Simulation summary

DFT-r2SCAN run on alpha-quartz SiO2 (space group P3221), Zr on Si's site next to interstitial H, charge +1, atom: O with 1 H at 0.99 Å, 1 Si at 1.70 Å and 1 Zr at 2.13 Å, 1.0 Å from the defect finished: ground-state Bader charge of O = -1.47 e, change in O Bader charge relative to the perfect crystal = 0.15 e
r2SCAN on r2SCAN+rVV10 geometries run on bare α-Al2O3(0001), O atom (bonded to C and Al, and to Al of the surface) of intact adsorbed AlMe2(OiPr), coverage 0.73 per nm² (remark: at best metastable, as a reacted form is lower) finished: ground-state Bader charge of O = -1.42 e, q_Bader(O) with the core hole (hole charge included) = -0.82 e, adsorbate Bader electron gain in the core-hole state (overstates charge transfer) = 0.15
DFT-r2SCAN run on baddeleyite (zirconium dioxide), Al substitutional on Zr complexed with a H interstitial (Al_Zr–H_i), charge state 0 finished: Bader charge of one O atom 1.2 Å from the defect center = -1.39 e, Bader charge of one O atom 1.6 Å from the defect center = -1.40 e, Bader charge of one O atom 2.2 Å from the defect center = -1.43 e, Bader charge of one O atom 2.3 Å from the defect center = -1.38 e, Bader charge of one O atom 2.7 Å from the defect center = -1.44 e, Bader charge of one O atom 2.8 Å from the defect center = -1.29 e
DFT-r2SCAN run on ZnO (zinc oxide), Sn substitutional on Zn complexed with the O vacancy (Sn_Zn–V_O), charge state +2 finished: O Bader charge (mean of 2 atoms, 3.7 Å from defect centre) = -1.26 e, O Bader charge (mean of 2 atoms, 3.9 Å from defect centre) = -1.26 e
r2SCAN on r2SCAN+rVV10 geometries run on amorphous InGaZnO4 with 6.9 OH per nm², surface O atom (bonded to 2 Zn, and to Zr of the adsorbate; 0.2 Å below the adsorbate-free surface's top heavy atom) beside the adsorbed product of the step O-ZrCl3* + H2O → O-ZrCl2(OH)* + HCl (earlier: ZrCl4 binds at O-H and loses Cl as HCl), coverage 0.86 per nm² (remark: one small patch, and a learned potential made the glass; the surface is metastable, as it has a lower form; the product may have lower forms) finished: ground-state Bader charge of O = -1.25 e, q_Bader(O) with the core hole (hole charge included) = -0.78 e
r2SCAN on r2SCAN+rVV10 geometries run on pristine Mo(110), O atom (in C4O4W; bonded to C, and to 3 Mo of the surface) of the adsorbed product of the step W(CO)5* → W(CO)4* + CO* (earlier: W(CO)6 dissociates at its bond to CO), surface coverage 0.89 nm⁻² (remark: the product may have lower forms) finished: ground-state Bader charge of O = -1.16 e, q_Bader(O) with the core hole (hole charge included) = -0.77 e, adsorbate Bader electron gain in the core-hole state (overstates charge transfer) = 0.83
DFT-r2SCAN run on c-indium(III) oxide, F substitutional on O complexed with a Zn substitutional on In (F_O–Zn_In), 0 charge state, on the indium site with 6 oxygen neighbors between 2.13 and 2.23 Å finished: Bader charge of one O atom 3.2 Å from the defect center = -1.28 e, Bader charge of one O atom 3.3 Å from the defect center = -1.29 e, Bader charge of one O atom 3.5 Å from the defect center = -1.28 e, Bader charge of one O atom 3.6 Å from the defect center = -1.29 e, Bader charge of one O atom 4.3 Å from the defect center = -1.29 e, Bader charge of one O atom 4.4 Å from the defect center = -1.29 e
r2SCAN on r2SCAN+rVV10 geometries run on surface-hydroxylated m-HfO2(-111) (2.3 OH_t and 2.3 OH_br per nm²), surface O atom (bonded to 3 Hf, and to Hf of the adsorbate; 1.1 Å below the adsorbate-free surface's top heavy atom) beside the adsorbed product of the step O-Hf(C5H5)(NMe2)2* + O3 → O-Hf(C5H5)(NMe2)(NMeCH2-OOOH)* (earlier: HfCp(NMe2)3 binds at O-H and loses NMe2 as HNMe2), surface coverage 0.76 nm⁻² (remark: the product may have lower forms) finished: ground-state Bader charge of O = -1.36 e, q_Bader(O) with the core hole (hole charge included) = -0.83 e
r2SCAN on r2SCAN+rVV10 geometries run on Si0.5Ge0.5(100)-(2×1) with the dangling bond of every dimer atom saturated by one H, O atom (bonded to 2 Si of the surface) of reacted MoO2Cl2 (split into Cl2HMoO (with H from the slab, on Ge) and O (on Si)), surface coverage 0.82 nm⁻² (remark: one random arrangement of the alloy; other products may be lower) finished: ground-state Bader charge of O = -1.66 e, q_Bader(O) with the core hole (hole charge included) = -0.99 e, adsorbate Bader electron gain in the core-hole state (overstates charge transfer) = 0.20
DFT-r2SCAN run on monoclinic gallium(III) oxide, Ge substitutional on Ga complexed with an O self-interstitial (Ge_Ga–O_i), -1 charge state, on the gallium site with 4 oxygen neighbors between 1.84 and 1.87 Å finished: Bader charge of one O atom 0.9 Å from the defect center = -1.31 e, Bader charge of one O atom 1.9 Å from the defect center = -1.30 e, O Bader charge (mean of 2 atoms, 2.0 Å from defect centre) = -1.31 e, Bader charge of one Ga atom 2.2 Å from the defect center = 1.95 e, Bader charge of one Ga atom 2.3 Å from the defect center = 1.98 e, Bader charge of one O atom 2.8 Å from the defect center = -1.29 e
r2SCAN on r2SCAN+rVV10 geometries run on OH/H-terminated Si(100)-(2×1) (one of each per dimer, all OH on the same side of the dimer row), O atom (in MoO2; bonded to Mo; one of 2 alike) of the adsorbed product of the step O-H* + O-MoO2Cl* → (O)2MoO2* + HCl (earlier: MoO2Cl2 binds at O-H and loses Cl as HCl), surface coverage 0.85 nm⁻² (remark: the product may have lower forms; less sure, as electrons probably drifted into a level that the hole pulls down) finished: q_Bader(O) with the core hole (hole charge included) = -0.51 e, adsorbate Bader electron gain in the core-hole state (overstates charge transfer) = 0.53
r2SCAN on r2SCAN+rVV10 geometries run on bare GaN(10-10), O atom (in Cl2MoO2; bonded to Mo) of reacted MoO2Cl2 (split into ClMoO2 (on Ga and N) and Cl (on Ga)), coverage 1.01 per nm² (remark: other products may be lower) finished: ground-state Bader charge of O = -0.73 e
DFT-r2SCAN run on HfSiO4 (hafnium silicate) (space group #141), P substitutional on Si (P_Si), charge +1, atom: O with 1 P at 1.54 Å and 2 Hf at 2.21 to 2.35 Å, 1.5 Å from the defect finished: ground-state Bader charge of O = -1.48 e, change in O Bader charge relative to the perfect crystal = 0.00 e
DFT-r2SCAN run on alpha-quartz germania (space group #152), Al substitutional on Ge (Al_Ge), charge -1, atom: O with 1 Ge at 1.71 Å and 1 Al at 1.75 Å, 1.8 Å from the defect finished: ground-state Bader charge of O = -1.40 e, change in O Bader charge relative to the perfect crystal = -0.14 e
DFT-r2SCAN run on cubic Sc2O3 (space group Ia-3), Mg on Sc's site, charge -1, on the Sc site with 6 O at 2.12 Å, atom: O with 3 Sc at 2.05 to 2.13 Å and 1 Mg at 2.13 Å, 2.1 Å from the defect finished: ground-state Bader charge of O = -1.41 e, change in O Bader charge relative to the perfect crystal = -0.03 e
r2SCAN on r2SCAN+rVV10 geometries run on pristine Co(0001), O atom (in OH; bonded to H, and to 3 Co of the surface; one of 2 alike) of reacted H2O2 (split into 2 × OH (on Co)), surface coverage 1.19 nm⁻² (remark: other products may be lower) finished: ground-state Bader charge of O = -1.26 e, q_Bader(O) with the core hole (hole charge included) = -0.91 e, adsorbate Bader electron gain in the core-hole state (overstates charge transfer) = 0.48
r2SCAN on r2SCAN+rVV10 geometries run on AlN(10-10) surface with every topmost Al capped by one OH and every topmost N by one H, surface O atom (bonded to H and Al, and to Hf of the adsorbate; donating an H bond to O; level with the adsorbate-free surface's top heavy atom; one of 2 alike) beside intact adsorbed HfCl4, surface coverage 1.08 nm⁻² (remark: the surface is metastable, as it has a lower form) finished: ground-state Bader charge of O = -1.49 e, q_Bader(O) with the core hole (hole charge included) = -0.90 e
r2SCAN on r2SCAN+rVV10 geometries run on hydroxylated anatase TiO2(001), with 4.7 terminal OH per nm², surface O atom (bonded to Ti; accepting an H bond from N, accepting an H bond from O; 0.2 Å below the adsorbate-free surface's top heavy atom) beside reacted SiMe2(NMe2)2 (turned into C6H19N2Si (with H from the slab, with no bond to the surface)), coverage 0.78 per nm² (remark: the real surface's full reconstruction is left out; other products may be lower) finished: ground-state Bader charge of O = -1.09 e, q_Bader(O) with the core hole (hole charge included) = -0.68 e
DFT-r2SCAN run on AlTi2C (space group #194), bound O–vacancy pair, with the vacancy on the C site,, O coordinated by 6 Ti finished: O Bader charge = -1.46 e, QTAIM atomic basin volume of O = 10.1 Å3